Computed values

orthorhombic BaSr2Ti3O9 in No. 65 / GGA-PBE / calculated band gap: 1.76 eV
rhombohedral CdMgS2 in No. 160 / GGA-PBE / calculated band gap: 2.00 eV
tetragonal AlNbO4 in No. 115 / optB88-vdW (remark: doubtful) / electron band mass: 0.74 m0
cubic NdRh3C in No. 221 / SevenNet-l3i5 (machine-learned potential) (remark: without LO-TO splitting) / highest Γ-point phonon frequency: 299 cm-1